{"compound": "In2GaBP4", "space_group": "I-42m, #121", "system": "on the lattice of In2GaBAs4", "method": "r²SCAN+SOC", "calculated smallest direct gap [eV]": 0.578}
{"compound": "Ta4Ir5P5", "space_group": "I-4", "system": "at 6 GPa", "method": "GGA-PBEsol", "calculated smallest direct gap [eV]": 0.999}
{"compound": "TaVO5", "space_group": "Pmc21, #26", "method": "GGA-PBEsol", "calculated smallest direct gap [eV]": 1.892}
{"compound": "GaAl6BN8", "space_group": "P3m1", "system": "on the lattice of InAl6BN8", "method": "r²SCAN", "calculated smallest direct gap [eV]": 3.704}
{"compound": "SnWS3Se", "space_group": "R3m, #160", "method": "HSE06+D3(BJ)", "calculated smallest direct gap [eV]": 1.627}
{"compound": "Pb4SnSTe4", "space_group": "I4/mmm", "system": "-2.4% uniaxial strain along [001]", "method": "EV93", "calculated smallest direct gap [eV]": 0.554}
{"compound": "C8H24Ga2N2", "space_group": "P21/c, #14", "method": "rVV10", "calculated smallest direct gap [eV]": 4.812}
{"compound": "C6F4Br2", "space_group": "P21/c, #14", "system": "on the lattice of C6F4I2", "method": "rVV10", "calculated smallest direct gap [eV]": 2.830}